Calculated properties

Ni₂Sc₃Mg in P4/mmm by PBEsol+DMFT -> largest local d moment surviving at long times in the paramagnet 0.068 μ_B, maximum instantaneous local moment of a d shell 1.012 μ_B, quasiparticle mass renormalisation 1.107